crystal & theory & result \\
\hline
R-3m RbSmSe2(10-14) on P63/mmc MoTe2(0001) & r2SCAN+rVV10 & work of separation 0.32 J/m²; shortest distance across 3.71 Å; interface dipole -0.27 eV \\
Ac2O3 (01-11) [P-3m1]/YCuS2 (101) [Pnma] & r2SCAN+rVV10 with HSE06 band edges & valence offset (film less substrate) -0.91 eV; conduction offset (film less substrate) 1.32 eV \\